Formula & Case & Functional & Remark & dTS(Ru–O), reacting atoms [Å] & dTS(Ru–C), reacting atoms [Å] \\
\hline
amorphous SiO2 with 4.1 OH per 100 Å² of surface & reaction Ru(acac)2(CO)2 → Ru(acac)2(CO)* + CO (Ru(acac)2(CO)2 = bis(acetylacetonato)dicarbonylruthenium) at a full inhibitor layer of bis(dimethylamino)dimethylsilane (bound by SiMe2(NMe2)2 + H* → SiC4H12N* + C2H7N; 2.1 per nm²), less one molecule per cell,, 1.45 nm² cell & r²SCAN+rVV10 & an unconfirmed saddle; one patch of a glass that a learned potential made; the reference layer relaxed to a lower form; the slab has a lower form & 3.21 & 3.50 \\